Calculated properties

## Al4BAs4Sb (P1), Pb substituting for Al (site 1 of 4), 1 in 12
PBEsol results
energy of substitution: 1.70 eV

## tetragonal ordered Zr₀.₅Ti₀.₅O₂ (No. 119), Ti-site Sc, -1% biaxial strain in the (001) plane, 1/5 doping
PET-OMat-S+D3(BJ) (machine-learned potential) results
energy of substitution: 0.54 eV

## trigonal TaSiC₂ (No. 156), Si-site Bi (site 3 of 3), on 1 of 9 sublattice sites
optB86b-vdW results
remark: doubtful: it includes the strain energy of another functional's geometry
energy of substitution: 3.63 eV

## CdHgSTe (R3m), Cu substituting for Cd, 1 in 7
r2SCAN results
energy of substitution: 1.03 eV

## cubic NaSrIn₃P₄ (No. 215), Na-site Mg, on 1 of 4 sublattice sites
PBE results
energy of substitution: -0.91 eV

## trigonal Hf₂ZrS₆ (No. 164), S-site Cl (site 1 of 3), on 1 of 24 sublattice sites
r²SCAN+D3(BJ) results
energy of substitution: -0.20 eV

## tetragonal TiTaRu₂ (No. 123), Ti-site Nb, on 1 of 8 sublattice sites
PBEsol results
energy of substitution: 1.34 eV

## trigonal RhAsI (No. 156), As-site Sn, on 1 of 9 sublattice sites
SevenNet-l3i5 (machine-learned potential) results
remark: doubtful: it includes the strain energy of another functional's geometry
energy of substitution: -0.15 eV

## monoclinic ordered Sc₀.₈In₀.₂N (No. 12), N-site C (next to 1 In and 5 Sc), on 1 of 15 sublattice sites
PBEsol results
remark: doubtful: it includes the strain energy of another functional's geometry
energy of substitution: 3.95 eV

## trigonal ordered Ge₀.₇₅Si₀.₂₅ (No. 156), Si-site Al (site 2 of 2), on 1 of 8 sublattice sites
PBEsol results
energy of substitution: 0.24 eV

## rock salt TiN (No. 225), N-site P, on 1 of 16 sublattice sites
r2SCAN results
energy of substitution: 4.33 eV

## HgZnSeTe (Pmm2), Bi substituting for Te, 1 in 8
SevenNet-0 (machine-learned potential) results
energy of substitution: 0.85 eV

## monoclinic In₆Al₂N₇As (No. 8), In-site Mg (site 5 of 6), on 1 of 12 sublattice sites
PBE results
energy of substitution: -1.52 eV

## trigonal Si₂CGe (No. 156), C-site N, on 1 of 9 sublattice sites
PET-MAD-S 1.6 (machine-learned potential) results
energy of substitution: 0.34 eV

## hexagonal ordered W₀.₂₅Mo₀.₇₅S₂ (No. 187), S-site O (site 1 of 4), on 1 of 24 sublattice sites
PBE results
remark: doubtful: it includes the strain energy of another functional's geometry
energy of substitution: -1.33 eV

## orthorhombic ordered In₀.₅Al₀.₂₅Ga₀.₂₅P₀.₅As₀.₅ (No. 42), Al-site Pb, on 1 of 4 sublattice sites
r2SCAN results
remark: doubtful
energy of substitution: 2.15 eV

## antifluorite Mg2Ge (Fm-3m), Zn substituting for Mg, 1 in 16
PBE results
remark: doubtful
energy of substitution: 0.60 eV

## rhombohedral YSc₃InN₅ (No. 160), N-site Si (site 4 of 5), on 1 of 15 sublattice sites
SCAN results
remark: doubtful: it includes the strain energy of another functional's geometry
energy of substitution: 6.64 eV

## tetragonal YNi₂Si₂ (No. 139), Ni-site Ag, on 1 of 10 sublattice sites
PBEsol results
remark: doubtful: it includes the strain energy of another functional's geometry
energy of substitution: 1.46 eV

## In3GaN4 (P-43m), Hf substituting for In, 1 in 12
PBEsol results
remark: doubtful
energy of substitution: -3.26 eV

## monoclinic PbSi₅C₆ (No. 8), Si-site P (site 3 of 5), on 1 of 10 sublattice sites
PET-OMat-S (machine-learned potential) results
energy of substitution: 1.44 eV

## trigonal ordered MoS₀.₅SeTe₀.₅ (No. 156), Se-site Sb (site 1 of 2), on 1 of 8 sublattice sites
MACE-MPA-0 (machine-learned potential) results
remark: doubtful: it includes the strain energy of another functional's geometry
energy of substitution: 1.78 eV

## orthorhombic W₃GeSi₅ (No. 42), Si-site Ga (next to 3 Ge, 2 Si and 5 W), on 1 of 15 sublattice sites
r2SCAN results
remark: doubtful: it includes the strain energy of another functional's geometry
energy of substitution: 0.44 eV

## orthorhombic W₂MoVS₈ (No. 25), W-site Bi (site 2 of 2), on 1 of 4 sublattice sites
LDA results
remark: doubtful: it includes the strain energy of another functional's geometry
energy of substitution: 5.71 eV